Simulation summary

Crystal; Space group; System; Method; Remark; Result
Hf2Ni4ZnGa; -; (10-10) slab, approx. thickness 10 Å, Pt instead of the outermost Ni; DFT (PBEsol); doubtful; DOS near EF (about ±0.2 eV) 0.455 states/eV per atom
rhombohedral Rh3Bi2S2; R-3m, rhombohedral; Al at the Rh position, substituted fraction x = 1/12; DFT (PBEsol); -; energy of substitution 0.28 eV
NiAs-type PtSn; P63/mmc, hexagonal; Cu at the Sn position, substituted fraction x = 1/16; DFT (PBEsol); -; energy of substitution 1.59 eV
trigonal potassium hexafluoroiridate(IV); P-3m1, trigonal; neutral F vacancy defect, supercell size: 27 atoms; r2SCAN meta-GGA; -; "net spin magnetic moment per cell 2 μ_B; maximum site-projected spin moment 0.509 μ_B"